* sapphire (Al2O3), Mo atom occupying an Al lattice site, charge -1, spin 1, about C3 symmetry, nucleus: Mo with 6 O at 2.10 to 2.12 Å, part of the defect and with the most spin: DD-PBE0 on HSE06 geometries (remark: not checked against measurements) quadrupole coupling eQVzz/h of ⁹⁵Mo 6.49 MHz
* rutile TiO2 in P42/mnm, Mo on Ti's site, charge +1, spin 1/2, about Cs symmetry, nucleus: Mo with 6 O at 1.79 to 2.09 Å, part of the defect and with the most spin: PBEsol on HSE06 geometries (remark: not checked against measurements; its structure isn't quite that of the measured centre) quadrupole coupling eQVzz/h of ⁹⁵Mo -3.32 MHz